First-principles data

compound  space group  case  method  result
Ca-Zn-In compound CaZnIn$_{4}$  -  (110)-cut slab, about 13 Å thick (on the ordered crystal's own axes), with Sr for the outermost Ca  HISS  work function φ 3.45 eV
ordered CoGa$_{0.8}$Al$_{0.2}$(101)  P4/mmm  8.3 Å film  hybrid DFT (HSE06)  density of states within about 0.2 eV of the Fermi energy 0.300 states/eV per atom; electron spin polarization in an energy window around E$_{F}$ -5.24 %; largest local spin magnetic moment μ$_{spin}$ 1.766 μB
calcium ruthenium oxide Ca$_{4}$RuO$_{6}$  R-3c  -  DFT (r2SCAN)  net magnetic moment μ 0.18 μB per atom
Ba-Au compound Ba$_{3}$Au  Cmcm  -  DFT (r2SCAN)  density of states within about 0.4 eV of the Fermi energy 1.210 states/eV per atom